First-principles data

regular C-C bond with added H near the interface of SiO2 on the polar faces of 4H-SiC (model 4), 1.1 Å deep in 4H-SiC, interface 1, Si-face (0001) 4H-SiC/SiO2; r2SCAN meta-GGA (remark: one site in one model; the passivant doesn't stay bonded at the defect; the defect moves or rebonds away from this site; the same calculation in HSE06 missed its lab check); Fermi level above the 4H-SiC VBM at which charge states +1 and 0 have equal formation energy: 1.08 eV; Fermi level above the 4H-SiC VBM at which charge states 0 and -1 have equal formation energy: 1.90 eV